Simulation summary

Q: What does LAK give for In4N3As (Amm2) (+2% biaxial strain in the (010) plane)?
A: The density of states within about 0.2 eV of the Fermi energy is 0.094 states/eV per atom.

Q: What does PBEsol give for Ru₃Pt intermetallic (Pmm2, no. 25)?
A: The density of states within about 0.2 eV of the Fermi energy is 1.045 states/eV per atom and the average vF is 3.923 10⁵ m/s.